DFT results

GGA-PBEsol run on NiGeO3 [R-3] finished: E_form = -1.29 eV atom⁻¹
r2SCAN+D3(BJ) run on C10H12O8 [P-1], at 3 GPa finished: min. optical phonon freq. at Γ (imag. as negative) = 72.14 cm⁻¹
PET-OMAD-S (machine-learned potential) run on Ag4InGa [Cmcm], -1.5% biaxial strain in the (100) plane, other dimensions held finished: energy difference ΔE with respect to the unstrained lattice = 5.240 meV atom⁻¹, mean in-plane stress (negative in compression) = -3.356 GPa
AM05 run on tetragonal MnFeNi4Ga2 [P4/mmm, tetragonal] finished: total magnetic moment per atom = 0.95 μB per atom
SCAN run on tetragonal Ta4Re [I4/m, tetragonal] finished: density of electronic states g(E) within roughly 0.2 eV on either side of the Fermi level = 0.792 states/eV per atom
PET-OMAD-S (machine-learned potential) run on Ag6BiPS6 [R3] finished: min. optical phonon freq. at Γ (imag. as negative) = 11.93 cm⁻¹
r2SCAN meta-GGA run on cubic Ni7Al [Fm-3m, cubic] finished: incompressibility = 203 GPa
r2SCAN meta-GGA run on Hf2Co3Si4 [P-3m1] finished: atomic volume = 14.9 A^3/atom
GGA-PBEsol run on rhombohedral Pb2Lu2ZnW2O12 [R-3, rhombohedral] finished: CBM effective mass = 1.43 m0
vdW-DF2 run on hexagonal Mn4SnC2As [P-6m2, hexagonal] (remark: not the ground state) finished: atomic volume = 13.3 A^3/atom
r2SCAN meta-GGA run on hexagonal BaSb [P-6m2, hexagonal] finished: lattice constant a = 5.459 Å, length of lattice vector c = 6.779 Å, D_calc = 4.918 g/cm³, average nearest-neighbor distance ⟨dNN⟩ = 3.282 Å
GGA-PBEsol run on Li3Sn [Fm-3m] finished: incompressibility = 31 GPa
PET-OMAD-S (machine-learned potential) run on Pb4SnSTe4 [I4/mmm] (remark: without LO-TO splitting) finished: highest optical phonon frequency at Γ = 202 cm⁻¹
PET-OMat-S (machine-learned potential) run on tetragonal Ru8Cu [I4/mmm, tetragonal] finished: atomic volume = 13.7 A^3/atom
r2SCAN+rVV10 run on monoclinic SnWSSe3 [Pm, monoclinic] finished: atomic volume = 23.8 A^3/atom
r2SCAN+D3(BJ) run on rhombohedral TaNb2WC4 [R3m, rhombohedral], ordered, space group R3m, 20% unlike pairs finished: theoretical band gap Eg = 0.00 eV